Simulation summary

| formula | space group | system | functional | remark | result |
|---|---|---|---|---|---|
| In4AlP3Sb2 | Imm2, orthorhombic | - | HSE | - | theoretical E_gap 0.7 eV |
| BiAs3Te6 | P2_1/m, monoclinic | - | HSE | - | theoretical E_gap 0.7 eV |
| H4GeNBr3 | R3 | on the lattice of H4GeNCl3 | rev-vdW-DF2 | doubtful: it relaxed to a cell whose proportions differ from the given one's by over 8% | median energy of optical excitations 3.507 eV |
| Sr2Sc2O5 | P4/mmm, tetragonal | - | vdW-DF2 | - | CBM effective mass 0.78 mₑ |
| Hf3Zr3GeSi2 | P-62m, hexagonal | (11-20) biaxial strain, ε = +1% | GGA-PBEsol | - | electronic DOS in a window of about ±0.2 eV centered on the Fermi energy 0.616 states/eV per atom; strain energy 2.995 meV per atom; mean in-plane stress σ∥ (positive = tensile) 2.338 GPa |
| Ti4IrCo | P4/mmm | +3.6% shear strain between [100] and [001] | MGGAC | - | net magnetic moment μ 0.1 μ_B/atom |
| Hf3Zr2O10 | R-3m, rhombohedral | - | GGA-PBEsol | - | theoretical direct band gap 3.664 eV |
| Fe6ZrGe4 | R-3m, rhombohedral | 120° magnetically ordered state | DFT-LDA | - | theoretical E_gap 0.0 eV |